formula & symmetry & case & method & remark & result \\
\hline
CaCdPH & P6$_{3}$mc & - & SevenNet-0 (machine-learned potential) & - & elastic constant C44 23.55 GPa; Poisson's ratio (Hill average) 0.302; longitudinal speed of sound in a polycrystal 4.537 km/s; transverse speed of sound in a polycrystal 2.416 km/s; elastic Debye temperature 300.8 K \\
Ga$_{4}$Te$_{3}$Se & Pm & - & MS-B86bl & doubtful: it includes the strain energy of another functional's geometry & energy of mixing from GaSe and GaTe in the R3m structure 13.74 meV/atom \\
BaPtAs$_{2}$O$_{8}$ & C2/m & - & DFT (PBEsol) & doubtful & mean electron mass 1.37 electron masses \\
Hf$_{4}$CN$_{3}$ & Amm2 & - & SevenNet-l3i5 (machine-learned potential) & without LO-TO splitting & top optical phonon 674 cm⁻¹ \\
Ti3W5 & Cmmm & - & HISS & - & density of states within about 0.2 eV of the Fermi level 0.949 states/eV per atom \\
HfV$_{2}$TaC$_{4}$ & Pmm2 & - & HSE06 hybrid DFT & - & density of states within about 0.2 eV of the Fermi level 0.275 states/eV per atom \\
Ta$_{2}$Fe$_{2}$MoNi & C2/m & - & DFT (PBEsol) & - & net moment 0.1 μB per atom \\
Zr$_{3}$NbPd$_{8}$ & C2/m & - & DFT (PBEsol) & - & energy of formation -0.7 eV per atom \\
Zr$_{3}$RhAl$_{3}$Ge$_{2}$ & P-62m & - & DFT (PBEsol) & - & density of states within about 0.2 eV of the Fermi level 0.711 states/eV per atom; shear modulus (Hill average) 58.77 GPa; Young's modulus (Hill average) 154.6 GPa; elastic constant C11 189.9 GPa; elastic constant C12 104.4 GPa; elastic constant C13 112.1 GPa \\
Pd$_{3}$AuZn$_{4}$ & P4/mmm & - & PET-MAD-S 1.6 (machine-learned potential) & - & shear modulus (Hill average) 29.79 GPa; Young's modulus (Hill average) 82.81 GPa; elastic constant C11 153.4 GPa; elastic constant C12 101.7 GPa; elastic constant C13 122.0 GPa; elastic constant C33 129.2 GPa \\
In3Ga2B2As7 & R3m & - & PET-OMAD-S (machine-learned potential) & - & energy of formation 0.1 eV per atom \\
ScAl2CNO & R-3m & - & MACE-MPA-0 (machine-learned potential) & - & lowest optical phonon at the zone centre (negative if imaginary) 106.1 cm⁻¹ \\
Sc2InSe & R3m & - & r2SCAN meta-GGA & - & density of states within about 0.2 eV of the Fermi level 0.614 states/eV per atom; mean Fermi velocity 3.451 10⁵ m/s; Drude plasma energy (mean over directions) 3.123 eV; Drude plasma energy (in the basal plane) 3.369 eV; Drude plasma energy (along c) 2.563 eV; resistivity times mean free path, ρλ (mean over directions) 20.81 10⁻¹⁶ Ω m² \\
Sb$_{2}$CrO$_{2}$Te$_{3}$ & I4/mmm & on the lattice of Sb2CrO2Se3 & r2SCAN meta-GGA & without LO-TO splitting & top optical phonon 435 cm⁻¹ \\
TiVTaC$_{3}$ & Imm2 & - & DFT-LDA & doubtful: it includes the strain energy of another functional's geometry & energy of formation -0.7 eV per atom \\
InAl$_{3}$AsSb$_{3}$ & R3m & - & DFT (PBEsol) & - & volume 29 Å³ per atom \\